First-principles data

Crystal & System & Theory & Transition-state Hf–Cl distance (reacting atoms) [Å] & Transition-state Hf–W distance (reacting atoms) [Å] & Transition-state Cl–W distance (reacting atoms) [Å] \\
\hline
clean W(110) & reaction HfCp2Cl2 → Hf(C5H5)2Cl* + Cl* (HfCp2Cl2 = dichlorobis(cyclopentadienyl)hafnium) at a full inhibitor layer of aniline (bound by aniline → C6H6N* + ½ H2; 2.0 per nm²), less one molecule per cell,, 1.48 nm² supercell & r2SCAN+rVV10 & 3.72 & 3.20 & 2.57 \\